Sr4GaP4 [P42/nmc, no. 137] by HSE → calculated VBM–CBM gap 0.00 eV
SrRh2GeP [I4mm, no. 107] by r²SCAN → calculated VBM–CBM gap 0.00 eV
TiNbVSn [F-43m] by HSE → calculated VBM–CBM gap 0.00 eV
Ca2AgN [Cmcm] by HSE → calculated VBM–CBM gap 0.00 eV
Ag2CdSiTe3Se [Cm, no. 8] by GW (G0W0 from r2SCAN) → calculated VBM–CBM gap 1.25 eV
La2ZnCoO6 [R-3, no. 148] by HSE → calculated VBM–CBM gap 2.57 eV
YAu3 [P63/mmc, no. 194] by HSE → calculated VBM–CBM gap 0.00 eV
C14H10N2O4W [C2/c, no. 15] by r2SCAN+rVV10 → calculated VBM–CBM gap 2.05 eV
Ca2ScPuN4 [P2/m, no. 10] by HSE → calculated VBM–CBM gap 1.68 eV
Bi2Te7Cl8 [P-1] by HSE → calculated VBM–CBM gap 1.08 eV
Ca3Pd6Sn5 [Pmmn] by r²SCAN → calculated VBM–CBM gap 0.00 eV
KZnP [P-6m2] by HSE → calculated VBM–CBM gap 1.65 eV